Calculated properties

monoclinic Ca2GdO3 (C2/m), tantalum at the calcium position (Ta(Ca)), substitution level 1/8 by HSE06 hybrid DFT -> density of states within about 0.4 eV of the Fermi level 0.076 states/eV per atom, spin polarisation near the Fermi level 14.78 %, net spin moment of the cell 0.996 μB, largest spin moment on one atom 7.111 μB
tetragonal Zr2N2O (I4/mmm) by r²SCAN+D3(BJ)-ATM+SOC (remark: doubtful) -> hole mass (harmonic mean over directions) 0.753 m_e
orthorhombic SrMg2Pt(001) slab (Cmcm), 12.2 Å thick by v2-sregTM -> density of states within about 0.2 eV of the Fermi level 0.529 states/eV per atom
cubic AuSb (Fm-3m) by DFT (PBEsol) -> density of states within about 0.4 eV of the Fermi level 0.487 states/eV per atom
orthorhombic BiAlO3 (Pcca) by HSE06 hybrid DFT -> lattice constant a 5.340 Å, lattice constant b 5.033 Å, lattice constant c 9.948 Å, density 7.054 g/cm³, mean distance to the nearest neighbour 1.852 Å, shortest distance between two atoms 1.779 Å; vs lab value: BiAlO3 (perovskite, R3c): density 8.201 g/cm³ (from unit-cell volume)
cubic Ti2Ru6C (Fm-3m) by DFT (PBEsol) -> volume 13.0 Å³ per atom
triclinic Sn3InGe11C3 (P1), middle pair by HSE06 hybrid DFT (remark: doubtful: it includes the strain energy of another functional's geometry) -> interaction energy of the pair (negative for attraction) -1.005 eV
rhombohedral CBiO3 (R-3m), freestanding sheet, 1 layer thick by r²SCAN+D3(BJ) -> electron affinity 2.77 eV
BaB6 (Pm-3m), Cl substituting for B, 2.08% Cl by DFT-LDA (remark: doubtful) -> net spin moment of the cell 0.130 μB, largest spin moment on one atom 0.015 μB
tetragonal Sc5RhAg4(101) slab (P4/mmm), 6.5 Å thick by HSE06 hybrid DFT -> calculated band gap 0.00 eV
tetragonal BaPd2Au4 (I4/mmm) by DFT (PBEsol) -> calculated band gap 0.00 eV
orthorhombic SrRh2B2(010) slab (Fddd), 9.3 Å thick by HSE06 hybrid DFT (remark: doubtful: it includes the strain energy of another functional's geometry) -> surface energy 1.67 J/m²